DFT (r2SCAN) gives MgInAlO4 [R3m] (under 3 GPa) a theoretical bandgap energy of 3.43 eV.
r2SCAN0 gives Al3BN4 [Cmc21] a theoretical bandgap energy of 6.11 eV.
GW (G0W0@PBE) gives Mg3CdO4 [Pm-3m] a theoretical bandgap energy of 2.83 eV.
MACE-MPA-0 (machine-learned potential) gives HfTa4C5 [Immm] a formation energy per atom of -0.75 eV/atom.
SevenNet-l3i5 (machine-learned potential) predicts that BaLaAlO4 [I4mm] (remark: doubtful: it relaxed to a cell whose proportions differ from the given one's by over 8%) has an average volume per atom of 14.2 Å3/atom.
PBE+D3(BJ) predicts that ordered ScI1.5Br1.5 [R3] has a bulk modulus of 14 GPa.
SevenNet-0 (machine-learned potential) predicts that WAl3 [I4/mmm] has a formation energy per atom of -0.22 eV/atom.
DFT (PBEsol) gives RuGe [Pm-3m] an average volume per atom of 13.8 Å3/atom.